DFT results

Holes in SrSiP2 in I-42d was studied in HSE06 with spin–orbit coupling, where its 900 K Seebeck coefficient when doped to 1e+18 carriers per cubic centimeter equals 540 uV/K, its 900 K Seebeck coefficient when doped to 1e+19 carriers per cubic centimeter equals 343 uV/K and its 900 K Seebeck coefficient when doped to 1e+20 carriers per cubic centimeter equals 164 uV/K.

Within HSE06 with spin–orbit coupling, electrons in β-Li3TaO4 is found to have a 900 K Seebeck coefficient when doped to 1e+18 carriers per cubic centimeter of -801 uV/K, a 900 K Seebeck coefficient when doped to 1e+19 carriers per cubic centimeter of -602 uV/K, a 900 K Seebeck coefficient when doped to 1e+20 carriers per cubic centimeter of -405 uV/K and a 900 K Seebeck coefficient when doped to 1e+21 carriers per cubic centimeter of -213 uV/K.

Within HSE06 with spin–orbit coupling, electrons in SrMg2As2 in P-3m1 is found to have a 900 K Seebeck coefficient when doped to 1e+18 carriers per cubic centimeter of -665 uV/K, a 900 K Seebeck coefficient when doped to 1e+19 carriers per cubic centimeter of -467 uV/K, a 900 K Seebeck coefficient when doped to 1e+20 carriers per cubic centimeter of -271 uV/K and a 900 K Seebeck coefficient when doped to 1e+21 carriers per cubic centimeter of -98 uV/K.

Holes in Cd4ZnTe5 in R3m was studied in r2SCAN with spin–orbit coupling (remark: The undoped crystal's own electrons and holes change the coefficient by 10 μV/K or more up to 10¹⁸ per cm³ at 900 K, and the second set's often at heavier doping and lower temperature too. Those values hang on the gap, and on giving electrons and holes the same relaxation time. r2SCAN usually makes a gap too narrow. HSE06 gives these bands a gap of 1.28 eV), where its 900 K Seebeck coefficient when doped to 1e+18 carriers per cubic centimeter equals 589 uV/K, its 900 K Seebeck coefficient when doped to 1e+19 carriers per cubic centimeter equals 413 uV/K, its 900 K Seebeck coefficient when doped to 1e+20 carriers per cubic centimeter equals 228 uV/K and its 900 K Seebeck coefficient when doped to 1e+21 carriers per cubic centimeter equals 88 uV/K.

Within r2SCAN with spin–orbit coupling, electrons in monoclinic CoSb2 in P21/c (remark: The undoped crystal's own electrons and holes change the coefficient by 10 μV/K or more up to 10²¹ per cm³ at 300 K, up to 10²¹ at 600 K and up to 10²¹ at 900 K, and the second set's often at heavier doping and lower temperature too. Those values, of which some even have their sign reversed, hang on the overlap, and on giving electrons and holes the same relaxation time. HSE06 gives these bands no gap) is found to have a 900 K Seebeck coefficient when doped to 1e+18 carriers per cubic centimeter of -9 uV/K, a 900 K Seebeck coefficient when doped to 1e+19 carriers per cubic centimeter of -10 uV/K, a 900 K Seebeck coefficient when doped to 1e+20 carriers per cubic centimeter of -23 uV/K and a 900 K Seebeck coefficient when doped to 1e+21 carriers per cubic centimeter of -95 uV/K.

Electrons in Pb7SnTe8 in Fm-3m was studied in r2SCAN with spin–orbit coupling (remark: The undoped crystal's own electrons and holes change the coefficient by 10 μV/K or more up to 10¹⁸ per cm³ at 300 K, up to 10¹⁹ at 600 K and up to 10¹⁹ at 900 K, and the second set's often at heavier doping and lower temperature too. Those values hang on the overlap, and on giving electrons and holes the same relaxation time. r2SCAN can close a real gap. HSE06 gives these bands no gap), where its 900 K Seebeck coefficient when doped to 1e+18 carriers per cubic centimeter equals -38 uV/K, its 900 K Seebeck coefficient when doped to 1e+19 carriers per cubic centimeter equals -75 uV/K and its 900 K Seebeck coefficient when doped to 1e+20 carriers per cubic centimeter equals -128 uV/K.

Within r2SCAN with spin–orbit coupling, holes in Ba7SrTi8O24 in I4mm is found to have a 900 K Seebeck coefficient when doped to 1e+18 carriers per cubic centimeter of 754 uV/K, a 900 K Seebeck coefficient when doped to 1e+19 carriers per cubic centimeter of 555 uV/K, a 900 K Seebeck coefficient when doped to 1e+20 carriers per cubic centimeter of 357 uV/K and a 900 K Seebeck coefficient when doped to 1e+21 carriers per cubic centimeter of 164 uV/K.

Within r2SCAN with spin–orbit coupling, holes in SeS in C2 is found to have a 900 K Seebeck coefficient when doped to 1e+18 carriers per cubic centimeter of 759 uV/K, a 900 K Seebeck coefficient when doped to 1e+19 carriers per cubic centimeter of 561 uV/K, a 900 K Seebeck coefficient when doped to 1e+20 carriers per cubic centimeter of 365 uV/K and a 900 K Seebeck coefficient when doped to 1e+21 carriers per cubic centimeter of 184 uV/K.

Within HSE06 with spin–orbit coupling, holes in AlF3 in Cmcm is found to have a 900 K Seebeck coefficient when doped to 1e+18 carriers per cubic centimeter of 854 uV/K, a 900 K Seebeck coefficient when doped to 1e+19 carriers per cubic centimeter of 656 uV/K, a 900 K Seebeck coefficient when doped to 1e+20 carriers per cubic centimeter of 458 uV/K and a 900 K Seebeck coefficient when doped to 1e+21 carriers per cubic centimeter of 260 uV/K.

Within HSE06 with spin–orbit coupling, holes in Cs2LiNbS4 in P-1 is found to have a 900 K Seebeck coefficient when doped to 1e+18 carriers per cubic centimeter of 782 uV/K, a 900 K Seebeck coefficient when doped to 1e+19 carriers per cubic centimeter of 584 uV/K, a 900 K Seebeck coefficient when doped to 1e+20 carriers per cubic centimeter of 386 uV/K and a 900 K Seebeck coefficient when doped to 1e+21 carriers per cubic centimeter of 190 uV/K.

Within r2SCAN with spin–orbit coupling, electrons in BaSrTe4 in P4/nbm (remark: The undoped crystal's own electrons and holes change the coefficient by 10 μV/K or more up to 10¹⁸ per cm³ at 600 K and up to 10¹⁹ at 900 K, and the second set's often at heavier doping and lower temperature too. Those values hang on the gap, and on giving electrons and holes the same relaxation time. r2SCAN usually makes a gap too narrow. HSE06 gives these bands a gap of 0.94 eV) is found to have a 900 K Seebeck coefficient when doped to 1e+18 carriers per cubic centimeter of -85 uV/K, a 900 K Seebeck coefficient when doped to 1e+19 carriers per cubic centimeter of -406 uV/K, a 900 K Seebeck coefficient when doped to 1e+20 carriers per cubic centimeter of -366 uV/K and a 900 K Seebeck coefficient when doped to 1e+21 carriers per cubic centimeter of -182 uV/K.

Within r2SCAN with spin–orbit coupling, holes in BaGa2O4 in P6322 (remark: The holes are so heavy that they may hop rather than move in bands, which the calculation assumes) is found to have a 900 K Seebeck coefficient when doped to 1e+18 carriers per cubic centimeter of 925 uV/K, a 900 K Seebeck coefficient when doped to 1e+19 carriers per cubic centimeter of 727 uV/K, a 900 K Seebeck coefficient when doped to 1e+20 carriers per cubic centimeter of 529 uV/K and a 900 K Seebeck coefficient when doped to 1e+21 carriers per cubic centimeter of 331 uV/K.

Within HSE06 with spin–orbit coupling, electrons in MgAl2Si2 in P-3m1 is found to have a 900 K Seebeck coefficient when doped to 1e+18 carriers per cubic centimeter of -41 uV/K, a 900 K Seebeck coefficient when doped to 1e+19 carriers per cubic centimeter of -41 uV/K, a 900 K Seebeck coefficient when doped to 1e+20 carriers per cubic centimeter of -49 uV/K and a 900 K Seebeck coefficient when doped to 1e+21 carriers per cubic centimeter of -80 uV/K.

Within r2SCAN with spin–orbit coupling, holes in AlPO4 in P21 is found to have a 900 K Seebeck coefficient when doped to 1e+18 carriers per cubic centimeter of 826 uV/K, a 900 K Seebeck coefficient when doped to 1e+19 carriers per cubic centimeter of 628 uV/K, a 900 K Seebeck coefficient when doped to 1e+20 carriers per cubic centimeter of 430 uV/K and a 900 K Seebeck coefficient when doped to 1e+21 carriers per cubic centimeter of 233 uV/K.

Within HSE06 with spin–orbit coupling, electrons in C6H8Cl2N2O2Zn in Pc (remark: The electrons are so heavy that they may hop rather than move in bands, which the calculation assumes) is found to have a 900 K Seebeck coefficient when doped to 1e+18 carriers per cubic centimeter of -776 uV/K, a 900 K Seebeck coefficient when doped to 1e+19 carriers per cubic centimeter of -577 uV/K, a 900 K Seebeck coefficient when doped to 1e+20 carriers per cubic centimeter of -378 uV/K and a 900 K Seebeck coefficient when doped to 1e+21 carriers per cubic centimeter of -176 uV/K.

Within r2SCAN with spin–orbit coupling, electrons in CsCl-type AgF (remark: The undoped crystal's own electrons and holes change the coefficient by 10 μV/K or more up to 10¹⁹ per cm³ at 300 K, up to 10²⁰ at 600 K and up to 10²⁰ at 900 K, and the second set's often at heavier doping and lower temperature too. Those values hang on the overlap, and on giving electrons and holes the same relaxation time. r2SCAN can close a real gap. HSE06 gives these bands a gap of 1.18 eV) is found to have a 900 K Seebeck coefficient when doped to 1e+18 carriers per cubic centimeter of -40 uV/K, a 900 K Seebeck coefficient when doped to 1e+19 carriers per cubic centimeter of -41 uV/K and a 900 K Seebeck coefficient when doped to 1e+20 carriers per cubic centimeter of -53 uV/K.